DFT results

TaMoSi [P-62m] by PET-OMat-S (machine-learned potential) -> lowest optical-branch frequency at the BZ center (negative for an imaginary mode) 82.27 1/cm
AgZnInTe<sub>3</sub> [Cm] by MACE-MPA-0 (machine-learned potential) -> lowest optical-branch frequency at the BZ center (negative for an imaginary mode) 33.07 1/cm
In<sub>6</sub>N<sub>2</sub>P<sub>3</sub>As [P3m1] by MACE-MPA-0 (machine-learned potential) -> lowest optical-branch frequency at the BZ center (negative for an imaginary mode) 27.60 1/cm
LiRhSe<sub>2</sub> [P-3m1] by PET-OMAD-S (machine-learned potential) -> lowest optical-branch frequency at the BZ center (negative for an imaginary mode) 177.9 1/cm
Fe<sub>2</sub>RhCo<sub>2</sub>NiGa<sub>2</sub> [P-4m2] by r2SCAN meta-GGA -> lowest optical-branch frequency at the BZ center (negative for an imaginary mode) 116.4 1/cm
VAu<sub>5</sub>As [P4/mmm] by PET-OMat-S (machine-learned potential) (remark: not the ground state) -> lowest optical-branch frequency at the BZ center (negative for an imaginary mode) 51.38 1/cm
Ba<sub>3</sub>FeNb<sub>2</sub>O<sub>9</sub> [P-3m1] by PET-OMat-S (machine-learned potential) -> lowest optical-branch frequency at the BZ center (negative for an imaginary mode) 90.24 1/cm
BaAg2AlTe4 [I-42m] by PET-MAD-S 1.6 (machine-learned potential) -> lowest optical-branch frequency at the BZ center (negative for an imaginary mode) 34.48 1/cm
MgCd3S3Te [P3m1] by PET-OMat-S (machine-learned potential) -> lowest optical-branch frequency at the BZ center (negative for an imaginary mode) 17.09 1/cm
PbHgS<sub>2</sub> [C2/m] by MACE-MPA-0 (machine-learned potential) -> lowest optical-branch frequency at the BZ center (negative for an imaginary mode) -132.6 1/cm
As<sub>4</sub>N<sub>6</sub>O [Pnnm] by MACE-MPA-0 (machine-learned potential) -> lowest optical-branch frequency at the BZ center (negative for an imaginary mode) -48.87 1/cm
Ti<sub>2</sub>V<sub>2</sub>C<sub>3</sub> [R3m] by PET-OMAD-S (machine-learned potential) -> lowest optical-branch frequency at the BZ center (negative for an imaginary mode) 121.0 1/cm
InAl<sub>2</sub> [I4/mmm] by HSE06 hybrid DFT (remark: doubtful: it relaxed to a cell whose proportions differ from the given one's by over 8%) -> lowest optical-branch frequency at the BZ center (negative for an imaginary mode) 57.42 1/cm
ordered SnSe<sub>1.25</sub>S<sub>0.75</sub> [Pm] by PET-MAD-S 1.6+D3(BJ) (machine-learned potential) -> lowest optical-branch frequency at the BZ center (negative for an imaginary mode) 24.06 1/cm
NiAs-type TiS by DFT-LDA -> lowest optical-branch frequency at the BZ center (negative for an imaginary mode) 262.2 1/cm
CsRb<sub>3</sub>Gd<sub>4</sub>S<sub>8</sub> [R-3m] by r2SCAN meta-GGA -> lowest optical-branch frequency at the BZ center (negative for an imaginary mode) 56.36 1/cm
Zn2GaGe [Pmma] by GGA-PBEsol -> lowest optical-branch frequency at the BZ center (negative for an imaginary mode) -41.45 1/cm
RhCo<sub>3</sub>Ni<sub>2</sub>Ga<sub>6</sub> [I4/mmm] by MACE-MPA-0 (machine-learned potential) -> lowest optical-branch frequency at the BZ center (negative for an imaginary mode) 94.11 1/cm
FeCoGa [I4mm] by r2SCAN meta-GGA (remark: doubtful) -> lowest optical-branch frequency at the BZ center (negative for an imaginary mode) 191.4 1/cm
C<sub>24</sub>H<sub>12</sub>Cl<sub>4</sub>N<sub>4</sub>O<sub>2</sub>S<sub>8</sub> [P-1], P = 0.5 GPa by r2SCAN+D3(BJ) -> lowest optical-branch frequency at the BZ center (negative for an imaginary mode) 39.11 1/cm
La<sub>3</sub>Ni<sub>2</sub> [I4/mmm] by GGA-PBEsol -> lowest optical-branch frequency at the BZ center (negative for an imaginary mode) 26.24 1/cm
Pd3AgCu4In4 [P3m1] by PET-OMat-S (machine-learned potential) -> lowest optical-branch frequency at the BZ center (negative for an imaginary mode) 13.56 1/cm
Pt7Ag [Fm-3m] by MACE-MPA-0 (machine-learned potential) -> lowest optical-branch frequency at the BZ center (negative for an imaginary mode) 77.66 1/cm
FePt3Ni12 [P4/mmm] by EAM (force field) -> lowest optical-branch frequency at the BZ center (negative for an imaginary mode) 63.61 1/cm